a-SiO₂ with a surface OH coverage of 4.1 per nm², reaction O-[C5H13O2Si]* + Hf(MeCp)2Me(OMe) → O-Hf(MeCp)2(OMe)* + [C5H13O2Si]Me (Hf(MeCp)2Me(OMe) = methoxo(methyl)bis(methylcyclopentadienyl)hafnium) at a full inhibitor layer of trimethoxy(propyl)silane (bound by Si(nPr)(OMe)3 + H* → SiC5H13O2* + CH4O; 2.8 per nm²), surface cell area 1.45 nm², p = 10 Pa by transition-state theory on HSE06-D3(BJ)//r2SCAN+rVV10 (remark: not checked against measurements; from a constrained structure, not a true saddle; one patch of a glass that a learned potential made; the final products' energy is unknown; the slab has a lower form; with estimated vibrations) -> log10 of the net turnover frequency in s⁻¹ at 150 °C, neglecting competing reactions -44.4, log10 of the net turnover frequency in s⁻¹ at 250 °C, neglecting competing reactions -36.6, log10 of the net turnover frequency in s⁻¹ at 350 °C, neglecting competing reactions -31.3
clean W(110), reaction HfCl4 → HfCl3* + Cl* at a full inhibitor layer of diethyl sulfide (bound by Et2S → C2H5S* + C2H5*; 2.7 per nm²), less one molecule per cell,, surface cell area 1.48 nm², p = 10 Pa by transition-state theory on r2SCAN+rVV10 (remark: not checked against measurements; the product can fall back, so it assumes a further step that takes 1 s; with estimated vibrations) -> log10 of the net turnover frequency in s⁻¹ at 150 °C, neglecting competing reactions -3.8, log10 of the net turnover frequency in s⁻¹ at 250 °C, neglecting competing reactions -3.0, log10 of the net turnover frequency in s⁻¹ at 350 °C, neglecting competing reactions -2.4
amorphous Si3N4 with 4.3 NH2 and 4.3 NH per nm², reaction Mo(CO)6 → Mo(CO)5* + CO at a full inhibitor layer of trichloro(propyl)silane (bound by Si(nPr)Cl3 + H* → SiC3H7Cl2* + HCl; 2.6 per nm²), 1.16 nm² cell, gas at 10 Pa by transition-state theory on rev-vdW-DF2//r2SCAN+rVV10 (remark: not checked against measurements; its edge-sharing tetrahedra may be unusually reactive; one patch of a glass that a learned potential made; the slab has a lower form; with estimated vibrations) -> log10 of the net turnover frequency in s⁻¹ at 150 °C, neglecting competing reactions -25.0, log10 of the net turnover frequency in s⁻¹ at 250 °C, neglecting competing reactions -20.3, log10 of the net turnover frequency in s⁻¹ at 350 °C, neglecting competing reactions -17.0
clean Ru(0001), reaction [C5H14NSi]* + SiH2(NEt2)2 → NEt2* + [C5H14NSi]SiH2(NEt2)* (SiH2(NEt2)2 = bis(diethylamino)silane) at a full inhibitor layer of (dimethylamino)trimethylsilane (bound by SiMe3(NMe2) → SiC5H14N* + ½ H2; 1.9 per nm²), surface cell area 1.57 nm², p = 10 Pa by transition-state theory on r2SCAN+rVV10 (remark: not checked against measurements; from a constrained structure, not a true saddle; the final products' energy is unknown; with estimated vibrations) -> log10 of the net turnover frequency in s⁻¹ at 150 °C, neglecting competing reactions -38.2, log10 of the net turnover frequency in s⁻¹ at 250 °C, neglecting competing reactions -31.6, log10 of the net turnover frequency in s⁻¹ at 350 °C, neglecting competing reactions -27.1
a-Al₂O₃ with a surface OH coverage of 7.2 per nm², reaction O-H* + WF6 → O-WF5* + HF at a full inhibitor layer of aniline (bound by aniline + OH* → C6H6N* + H2O; 4.5 per nm²), surface cell area 1.11 nm², p = 10 Pa by transition-state theory on r2SCAN+rVV10 (remark: not checked against measurements; a higher saddle may lie on the way; an unconfirmed saddle; one patch of a glass that a learned potential made; the slab has a lower form; with estimated vibrations) -> log10 of the net turnover frequency in s⁻¹ at 250 °C, neglecting competing reactions -20.8, log10 of the net turnover frequency in s⁻¹ at 400 °C, neglecting competing reactions -16.3, log10 of the net turnover frequency in s⁻¹ at 550 °C, neglecting competing reactions -13.4
a-HfO₂ with a surface OH coverage of 6.7 per nm², reaction C6H6N* + H* → aniline at a full inhibitor layer of aniline (bound by aniline + OH* → C6H6N* + H2O; 4.2 per nm²), 1.19 nm² periodic slab model by transition-state theory on HSE06-D3(BJ)//r2SCAN+rVV10 (remark: r2SCAN+rVV10 missed its lab check on layers' densities and losses; a higher saddle may lie on the way; an unconfirmed saddle; one patch of a glass that a learned potential made; other bonds change too; the loss may only thin the layer; with estimated vibrations) -> log10 of the net turnover frequency in s⁻¹ at 150 °C, neglecting competing reactions 0.2, log10 of the net turnover frequency in s⁻¹ at 250 °C, neglecting competing reactions 3.6, log10 of the net turnover frequency in s⁻¹ at 350 °C, neglecting competing reactions 5.9, log10 of the net turnover frequency in s⁻¹ at 450 °C, neglecting competing reactions 7.5